Calculated properties

Crystal & Space group & Case & Functional & Remark & Result & experimental value \\
\hline
tetragonal Mg$_2$PdAg & No. 123 & +1.2% biaxial strain in the (110) plane & PET-OMat-S (machine-learned potential) & - & strain-induced change in total energy 1.919 meV per atom; mean biaxial stress (tension positive) 1.437 GPa & - \\
WSe$_2$ & - & sheet, +1% biaxial strain in its plane & PBEsol & - & strain-induced change in total energy 2.834 meV per atom; average in-plane stress σ$_{2D}$ (+ tensile, − compressive) 1.474 N/m & - \\
orthorhombic SiO$_2$ & No. 46 & -1.6% biaxial strain in the (001) plane & PBEsol & - & mass per unit volume 1.890 g cm⁻³; ⟨d$_{NN}$⟩ 1.613 Å; minimum first-shell distance around Si 1.605 Å; maximum first-shell bond length around silicon 1.625 Å & unstrained SiO2 (hexagonal): density = 2650 kg/m³ (298 K) \\
MoWNi & P3m1 & - & PBEsol & - & calculated VBM–CBM gap 0.0 eV & - \\
Hf3Zr3C2N2 & Pm & -0.8% biaxial strain in the (010) plane & LDA & - & average DOS within approximately ±0.2 eV of the Fermi level 0.602 states/eV per atom; strain-induced change in total energy 2.533 meV per atom; mean biaxial stress (tension positive) -3.552 GPa & - \\
Sc3InN4 & Cmmm & -1.2% biaxial strain in the (001) plane & PBE & - & calculated VBM–CBM gap 0.7 eV & - \\
trigonal GeSi$_4$C$_4$Sn & No. 156 & -1.6% biaxial strain in the (11-20) plane & SevenNet-0 (machine-learned potential) & - & strain-induced change in total energy 5.859 meV per atom; mean biaxial stress (tension positive) -4.430 GPa & - \\
monoclinic PtPd$_2$NiSi$_4$ & No. 6 & +2% biaxial strain in the (001) plane & LDA & - & average DOS within approximately ±0.2 eV of the Fermi level 0.244 states/eV per atom; strain-induced change in total energy 8.067 meV per atom; mean biaxial stress (tension positive) 5.031 GPa & - \\
trigonal CdHgCu$_2$S$_4$ & No. 156 & - & r2SCAN & - & average DOS within approximately ±0.2 eV of the Fermi level 0.535 states/eV per atom & - \\
monoclinic Ga$_5$AlP$_5$As & No. 8 & - & PBE & - & m$_h$* (harmonic average over directions) 0.207 m0 & - \\
rhombohedral KLi$_6$BiO$_6$ & No. 166 & +0.5% uniaxial strain along [1-100] & PBE & - & m$_e$* 0.50 m0 & - \\
chalcopyrite AgGaS$_2$ & - & -2% biaxial strain in the (001) plane & PBE & - & m$_h$* (harmonic average over directions) 0.386 m0; strain-induced change in total energy 3.707 meV per atom; mean biaxial stress (tension positive) -1.310 GPa & - \\
tetragonal CsBrF & No. 139 & - & rSCAN & doubtful & m$_h$* (harmonic average over directions) 2.774 m0 & - \\
tetragonal YTiSi & No. 129 & - & PBEsol & - & average DOS within approximately ±0.2 eV of the Fermi level 1.065 states/eV per atom; maximum site-projected spin moment 0.000 Bohr magnetons & - \\
tetragonal SrAl$_2$TiO$_6$ & No. 123 & - & PBEsol & - & formation enthalpy -2.7 eV per atom & - \\
I-AuBr & - & - & GW (G0W0 from PBE) & - & calculated VBM–CBM gap 2.4 eV & - \\